* amorphous SiO2 with 4.1 OH/nm², reaction [C4H9O3P]H* + Ru(EtCp)(dmpd) → [C4H9O3P]Ru(EtCp)* + Hdmpd (Ru(EtCp)(dmpd) = (2,4-dimethylpentadienyl)(ethylcyclopentadienyl)ruthenium) at a full inhibitor layer of butylphosphonic acid (bound by BuPO3H2 + OH* → PC4H10O3* + H2O; 3.4 per nm²), less one molecule per cell,, surface cell area 1.45 nm², p = 10 Pa: transition-state theory on ωB97M-V//r²SCAN+rVV10 (remark: not checked against measurements; one patch of a glass that a learned potential made; the slab has a lower form; with estimated vibrations) Arrhenius activation energy of desorption of the gaseous product (250 °C) 1.65 eV, log10 of the rate constant of desorption of the gaseous product in s⁻¹ (250 °C) 3.7
* hydrogen-passivated Si0.5Ge0.5(100)-(2×1) surface with a single H on every dimer atom, reaction Si-H* + HfCl4 → Si-Cl* + HfHCl3, surface cell area 1.22 nm², p = 10 Pa: transition-state theory on HSE06-D3(BJ)//r²SCAN+rVV10 (remark: not checked against measurements; one random arrangement of the alloy) Arrhenius activation energy of desorption of the gaseous product (250 °C) 0.72 eV, log10 of the rate constant of desorption of the gaseous product in s⁻¹ (250 °C) 10.4
* amorphous HfO2 with 6.7 OH/nm², reaction [C6H6N]* + Hf(MeCp)2Me(OMe) → Me* + [C6H6N]Hf(MeCp)2(OMe) (Hf(MeCp)2Me(OMe) = methoxo(methyl)bis(methylcyclopentadienyl)hafnium) at a full inhibitor layer of aniline (bound by aniline + OH* → C6H6N* + H2O; 4.2 per nm²), surface cell area 1.19 nm², p = 10 Pa: transition-state theory on HSE06-D3(BJ)//r²SCAN+rVV10 (remark: not checked against measurements; one patch of a glass that a learned potential made; with estimated vibrations) Arrhenius activation energy of desorption of the gaseous product (250 °C) 1.00 eV, log10 of the rate constant of desorption of the gaseous product in s⁻¹ (250 °C) 10.8
* amorphous Si3N4 with 4.3 NH2 and 4.3 NH per nm², reaction [C5H7O2]* + Mo(MeCp)(CO)2(NO) → [C5H7O2]Mo(MeCp)(CO)(NO)* + CO (Mo(MeCp)(CO)2(NO) = dicarbonyl(methylcyclopentadienyl)(nitrosyl)molybdenum) at a full inhibitor layer of acetylacetone (enol) (bound by Hacac + NH2* → C5H7O2* + NH3; 3.4 per nm²), less one molecule per cell,, 1.16 nm² cell, gas at 10 Pa: transition-state theory on ωB97M-V//r²SCAN+rVV10 (remark: not checked against measurements; its edge-sharing tetrahedra may be unusually reactive; one patch of a glass that a learned potential made; the slab has a lower form; with estimated vibrations) Arrhenius activation energy of desorption of the gaseous product (250 °C) 0.21 eV, log10 of the rate constant of desorption of the gaseous product in s⁻¹ (250 °C) 11.8
* amorphous Si2N2O (1.7 NH2/nm², 3.4 OH/nm², 3.4 NH/nm²), reaction O-H* + SiHCl3 → O-SiHCl2* + HCl, surface cell area 1.18 nm², p = 10 Pa: transition-state theory on rev-vdW-DF2//r²SCAN+rVV10 (remark: not checked against measurements; its edge-sharing tetrahedra may be unusually reactive; one patch of a glass that a learned potential made; the adsorbed by-product has given its proton to another atom; the slab has a lower form) Arrhenius activation energy of desorption of the gaseous product (250 °C) 0.58 eV, log10 of the rate constant of desorption of the gaseous product in s⁻¹ (250 °C) 10.5
* Cu2O(100) with 5.6 bridging OH per nm² (a model of copper's native oxide), reaction O-H* + AlMe3 → O-AlMe2* + CH4 (AlMe3 = trimethylaluminium), 1.43 nm² cell, gas at 10 Pa: transition-state theory on rev-vdW-DF2//r²SCAN+rVV10 (remark: not checked against measurements) Arrhenius activation energy of desorption of the gaseous product (250 °C) 0.12 eV, log10 of the rate constant of desorption of the gaseous product in s⁻¹ (250 °C) 11.8
* amorphous WO3 slab with a surface OH density of 4.1 per nm², modeling the native oxide on tungsten, reaction OH* + Hacac → acac* + H2O (Hacac = acetylacetone (enol)), surface cell area 1.46 nm², p = 10 Pa: transition-state theory on r²SCAN+rVV10 (remark: not checked against measurements; one patch of a glass that a learned potential made; other bonds change too; with estimated vibrations) Arrhenius activation energy of desorption of the gaseous product (250 °C) 0.63 eV, log10 of the prefactor of desorption of the gaseous product in s⁻¹ (250 °C) 16.4, log10 of the rate constant of desorption of the gaseous product in s⁻¹ (250 °C) 10.4
* amorphous Al2O3 with 7.2 OH per nm², reaction C4H4N* + H2 → pyrrole + H* at a full inhibitor layer of pyrrole (bound by pyrrole + OH* → C4H4N* + H2O; 2.7 per nm²), 1.11 nm² cell, gas at 10 Pa: transition-state theory on ωB97M-V//r²SCAN+rVV10 (remark: r2SCAN+rVV10 missed its lab check on layers' densities and losses; one patch of a glass that a learned potential made; the slab has a lower form) Arrhenius activation energy of desorption of the gaseous product (250 °C) 0.66 eV, log10 of the rate constant of desorption of the gaseous product in s⁻¹ (250 °C) 9.8
* OH-terminated 4H-SiC(0001) (one OH per surface Si atom), reaction O-H* + MoOCl4 → O-MoOCl3* + HCl, surface cell area 0.98 nm², p = 10 Pa: transition-state theory on HSE06-D3(BJ)//r²SCAN+rVV10 (remark: not checked against measurements; on the hexagonally stacked one of this polytype's two terraces) Arrhenius activation energy of desorption of the gaseous product (250 °C) 0.20 eV, log10 of the rate constant of desorption of the gaseous product in s⁻¹ (250 °C) 12.8
* amorphous Ta2O5 with 4.7 OH/nm², reaction C5H7O2* + H2O → Hacac + OH* at a full inhibitor layer of acetylacetone (enol) (bound by Hacac + OH* → C5H7O2* + H2O; 3.1 per nm²), surface cell area 1.27 nm², p = 10 Pa: transition-state theory on ωB97M-V//r²SCAN+rVV10 (remark: r2SCAN+rVV10 missed its lab check on layers' densities and losses; one patch of a glass that a learned potential made; the slab has a lower form; with estimated vibrations) Arrhenius activation energy of desorption of the gaseous product (250 °C) 1.53 eV, log10 of the rate constant of desorption of the gaseous product in s⁻¹ (250 °C) 4.9